Computed values

PBEsol predicts that Ni<sub>4</sub>GeSi<sub>3</sub> (Pm, no. 6) has a volume per atom of 12 Å3/atom.

HSE06@PBE predicts that a two-dimensional crystal of SnPbSSe (biaxial in-plane strain ε = -0.75%) has a theoretical smallest valence-to-conduction band gap at the same k-point of 1.781 eV.

HSE06@PBE gives dilead molybdate (C2/m, no. 12) (ε_[010] = -2%, uniaxial) a theoretical smallest valence-to-conduction band gap at the same k-point of 4.231 eV.

HSEsol predicts that Al<sub>4</sub>TeSe<sub>2</sub>S (P3m1, no. 156) has a theoretical energy gap of 1.2 eV.

r²SCAN gives TiSiC<sub>2</sub> (P3m1, no. 156) a lowest Γ-point phonon frequency excluding acoustic modes (imaginary reported as negative) of 95.83 cm^-1.

TPSS gives Nb<sub>2</sub>Se<sub>5</sub> (P2/m, no. 10) an average DOS within approximately ±0.2 eV of the Fermi level of 0.626 states/eV per atom.

PBEsol predicts that calcite-type iron borate (ε_[0001] = -0.8%, uniaxial) (remark: not the ground state) has a magnetic moment per atom of 0.9 μB per atom.

r²SCAN gives TlGa<sub>3</sub>AlP<sub>5</sub> (R3m, no. 160) a crystal density of 4.578 g/cm3, an average distance from each atom to its closest neighbor of 2.378 Å, a unit cell dimension a of 3.931 Å, a c-axis lattice parameter of 48.41 Å and a Tl-site bond length averaged over the 4 nearest neighbours of 2.530 Å.

PBE+D3(BJ) gives Al<sub>2</sub>NP (R3m, no. 160) (biaxially strained by +2% in the (0001) plane) a unit cell dimension a of 3.513 Å, a c-axis lattice parameter of 17.21 Å, a crystal density of 2.680 g/cm3, an average distance from each atom to its closest neighbor of 2.037 Å, a minimum first-shell distance around Al of 1.899 Å and a longest Al–neighbour distance in the first coordination sphere of 2.089 Å.

PBEsol predicts that HfV<sub>2</sub>TiSi<sub>4</sub> (Pmm2, no. 25) (under 10 GPa) has a crystal density of 6.887 g/cm3, an average distance from each atom to its closest neighbor of 2.517 Å and a V-site bond length averaged over the 12 nearest neighbours of 2.672 Å.

PBE gives ZrNb4CrN6 (P3m1) (remark: doubtful: it includes the strain energy of another functional's geometry) a formation energy from the elements of -1.0 eV atom⁻¹.

PBE predicts that InAl2N3 (Cm) (+2.4% biaxial strain in the (010) plane) has a unit cell dimension a of 12.35 Å, a unit cell dimension b of 3.209 Å, a c-axis lattice parameter of 7.930 Å, a crystal density of 4.602 g/cm3, an average distance from each atom to its closest neighbor of 1.964 Å and a minimum first-shell distance around N of 1.885 Å.